Computed values

* Ni2In-type MnNiGe, substitutional Au on the Ni site (Au_Ni), 25% Au-doped: PW91 density of electronic states g(E) within roughly 0.4 eV on either side of the Fermi level 0.613 states/eV per atom, near-EF spin polarization -15.63 %, net μ_spin per cell 12.55 μB, largest local magnetic moment (spin contribution) 3.609 μB
* Co₃NiSi₈ (space group #221), substitutional Mn on the Co site (Mn_Co), site fraction 1/6: GGA-PBEsol density of electronic states g(E) within roughly 0.4 eV on either side of the Fermi level 0.368 states/eV per atom, near-EF spin polarization -5.94 %, net μ_spin per cell 0.572 μB, largest local magnetic moment (spin contribution) 0.469 μB
* W2CrMoO12 (space group Pmm2): GGA-PBEsol density of electronic states g(E) within roughly 0.4 eV on either side of the Fermi level 0.116 states/eV per atom
* TaNbAsP (space group #44), neutral P vacancy defect (v_P), periodic cell with 36 atoms: GGA-PBEsol density of electronic states g(E) within roughly 0.4 eV on either side of the Fermi level 0.319 states/eV per atom
* AuCu₃Sn₄ (space group #10): vdW-DF density of electronic states g(E) within roughly 0.4 eV on either side of the Fermi level 0.363 states/eV per atom
* Sn3Ge7 (space group Cm), neutral Ge-on-Sn antisite (site 1 of 3), 30-atom cell: GGA-PBEsol density of electronic states g(E) within roughly 0.4 eV on either side of the Fermi level 0.113 states/eV per atom
* Ta2V3Mn (space group R-3m), Ti substituting for Ta, 25% Ti: r²SCAN density of electronic states g(E) within roughly 0.4 eV on either side of the Fermi level 0.563 states/eV per atom
* GeSi₂C₂Sn (space group #156), neutral Ge vacancy defect (v_Ge), periodic cell with 24 atoms: optB88-vdW density of electronic states g(E) within roughly 0.4 eV on either side of the Fermi level 0.208 states/eV per atom
* β-Sn-type indium monoantimonide, substitutional Hg on the In site (Hg_In), 25% Hg doping, -1% biaxial strain in the (001) plane: SCAN density of electronic states g(E) within roughly 0.4 eV on either side of the Fermi level 0.411 states/eV per atom
* KNi2Se2 (space group I4/mmm), neutral Ni vacancy, 25-atom cell: AM05 density of electronic states g(E) within roughly 0.4 eV on either side of the Fermi level 1.071 states/eV per atom
* Nb₃As (space group #223), substitutional Ge on the As site (Ge_As), 25% Ge-doped: rev-vdW-DF2 density of electronic states g(E) within roughly 0.4 eV on either side of the Fermi level 0.851 states/eV per atom
* FeAl6 (space group Cmcm), neutral B interstitial, 28-atom cell: WC density of electronic states g(E) within roughly 0.4 eV on either side of the Fermi level 0.373 states/eV per atom
* Zr2TiPtSi4 (space group Pm), neutral Si vacancy (next to 2 Pt, 2 Si, 2 Ti and 3 Zr), 32-atom cell: GGA-PBE (remark: doubtful: the average over energy may be far from the value at the Fermi level itself, and can even change the other way) density of electronic states g(E) within roughly 0.4 eV on either side of the Fermi level 0.563 states/eV per atom
* MoVS₃Se (space group #156), neutral vanadium vacancy defect (Va_V), periodic cell with 24 atoms: LDA density of electronic states g(E) within roughly 0.4 eV on either side of the Fermi level 0.352 states/eV per atom, net μ_spin per cell 0.000 μB, largest local magnetic moment (spin contribution) 0.000 μB
* TaNbN2 (space group P-6m2), Zr substituting for Nb, 1 in 9: GGA-PBE (remark: doubtful) density of electronic states g(E) within roughly 0.4 eV on either side of the Fermi level 0.165 states/eV per atom
* AlCo (space group #187), substitutional Ru on the Co site (Ru_Co), site fraction 1/18: GGA-PBEsol density of electronic states g(E) within roughly 0.4 eV on either side of the Fermi level 0.739 states/eV per atom, near-EF spin polarization -13.85 %, largest local magnetic moment (spin contribution) 0.745 μB
* WMoTe₄ (space group #11): PBE+D3(BJ) density of electronic states g(E) within roughly 0.4 eV on either side of the Fermi level 0.332 states/eV per atom
* hexagonal WC (space group P-6m2): GGA-PBE density of electronic states g(E) within roughly 0.4 eV on either side of the Fermi level 0.145 states/eV per atom
* NaAg₂ (space group #227), neutral Na vacancy defect (v_Na), periodic cell with 24 atoms: GGA-PBE density of electronic states g(E) within roughly 0.4 eV on either side of the Fermi level 0.288 states/eV per atom
* TiHfCN (space group #160): LAK density of electronic states g(E) within roughly 0.4 eV on either side of the Fermi level 0.279 states/eV per atom
* Mn₄Si₃Ge (space group #146), substitutional As on the Si site (As_Si), 16.7% As-doped: GGA-PBEsol density of electronic states g(E) within roughly 0.4 eV on either side of the Fermi level 0.800 states/eV per atom, net μ_spin per cell 6.901 μB, largest local magnetic moment (spin contribution) 1.155 μB
* SnGe₆Pb (space group #156), substitutional Ga on the Ge site (Ga_Ge) (site 4 of 6), site fraction 1/24: PW91 density of electronic states g(E) within roughly 0.4 eV on either side of the Fermi level 0.115 states/eV per atom
* Pd4Sb4TeSe3 (space group R3): GGA-PBE density of electronic states g(E) within roughly 0.4 eV on either side of the Fermi level 0.423 states/eV per atom
* TiMoAl₆ (space group #12): RPBE+U density of electronic states g(E) within roughly 0.4 eV on either side of the Fermi level 0.229 states/eV per atom